Calculated properties

| Compound | Space group | System | Method | Result |
|---|---|---|---|---|
| tetragonal Pt3In | I4/mmm | uniaxial [110] strain of +2.4% | DFT-PBEsol | density of states within about 0.2 eV of the Fermi energy 0.880 states/eV per atom; mean carrier speed at the Fermi energy 3.277 10⁵ m/s; strain-induced change in total energy 3.700 meV atom⁻¹; uniaxial stress (+ tensile, − compressive) 2.837 GPa |
| trigonal HgSnSeTe | P3m1 | - | r²SCAN+rVV10 | density of states within about 0.2 eV of the Fermi energy 0.218 states/eV per atom |